According to LAK on r2SCAN geometries, an O atom (bonded to 1 In and 2 Ga at 1.85 to 2.12 Å) in amorphous InGaZnO4 with a low mass density of 5.53 g cm⁻³ (defect-free quenched configuration #7) (remark: such values missed their lab check; a learned potential made the glass) has a C_Q(¹⁷O) of 5.31 MHz.